Computed values

MGGAC predicts that Zr2In2Ag2TeSe5 (Pm) has an electron effective mass m* of 1.16 mₑ.
DFT-HSE06 gives Pb2AlNbO6 (P4/mmm) (remark: doubtful) an electron effective mass m* of 0.43 mₑ.
DFT (LDA) predicts that Mg3Ge2ZnO6 (Pm) has an electron effective mass m* of 0.59 mₑ.
rev-vdW-DF2 predicts that the magnesium cadmium zinc telluride MgCdZnTe3 (Imm2) has an electron effective mass m* of 0.10 mₑ.